First-principles data

formula  space group  system  functional  remark  σn (direct multiphonon, 300 K, q = -1) [cm²]
monoclinic HfO2  P21/c, monoclinic  hydrogen interstitial paired with a fluorine interstitial, net spin 1 μB at charge -1 and 0 μB at charge -2, in a metastable form at charge -1  DD-r²SCAN + one-dimensional multiphonon theory with HSE06 coupling  one charge is never the lowest (negative U); the pair isn't bound at some charges; depends on where the coupling is taken; such values missed their lab check badly, and real capture can be far faster  1.5e-20